Computed values

Calculations on an Al atom occupying a Ge lattice site (Al_Ge) in orthorhombic lithium metagermanate (space group Cmc2_1) (1/6 substitution) with PBE+D3(BJ) (remark: doubtful: it includes the strain energy of another functional's geometry) yield a substitution energy of -0.80 eV.
Calculations on a Br atom occupying a S lattice site (Br_S) in sphalerite (zinc(II) sulfide) (1/16 substitution) with r2SCAN (remark: doubtful) yield a substitution energy of 2.38 eV.